DFT results

| crystal | space group | case | theory | remark | result | observed |
|---|---|---|---|---|---|---|
| monoclinic Hf1 Pt3 S8 | C2/m | same cell size and shape as HfPt3Se8 | PBE+D3(BJ) | doubtful | hole mass (harmonic mean over directions) 1.652 m_e | - |
| Na6S5O | P31m | - | DFT-PBEsol | - | lowest optical phonon at the zone centre (negative if imaginary) 28.91 cm⁻¹ | - |
| monoclinic Bi2 Cd2 O7 | C2/m | - | DFT-PBE | - | bulk modulus 59 GPa | - |
| cubic SrNbO3 | - | -0.5% biaxial strain parallel to (001) | LDA+SOC | doubtful | density of states within about 0.2 eV of the Fermi level 0.245 states/eV per atom | - |
| ZrMoN2 | P-3m1 | - | SevenNet-l3i5 (machine-learned potential) | - | lowest optical phonon at the zone centre (negative if imaginary) 83.21 cm⁻¹ | - |
| Mn3Ge | P63/mmc | - | DFT (r2SCAN) | doubtful | energy of formation -0.08 eV per atom | - |
| monoclinic Bi1 O4 V1 | P2/m | - | PBE+rVV10L | doubtful | density of states within about 0.2 eV of the Fermi level 0.123 states/eV per atom | - |
| orthorhombic Fe1 Li1 Nb1 O4 | Imma | spin-restricted | DFT-PBE | doubtful | energy relative to the ferromagnetic start 363.9 meV per Fe atom | - |
| Al3InN4 | P-43m | - | PET-OMat-S (machine-learned potential) | - | volume 11.8 Å³ per atom | - |
| calcite-type ZnCO3 | - | ε_biax = +3% in the (10-10) plane, all other strains zero | PET-OMat-S (machine-learned potential) | - | energy relative to the unstrained cell 12.54 meV/atom; mean in-plane stress, positive in tension 6.098 GPa | - |
| hexagonal Pd1 Si1 V1 | P-62m | - | PET-OMat-S (machine-learned potential) | not the ground state | energy of formation -0.48 eV per atom | - |
| Au | Fm-3m | - | DFT-PBEsol | doubtful | bulk modulus 175 GPa | bulk modulus 173.2 GPa (298 K, isothermal) |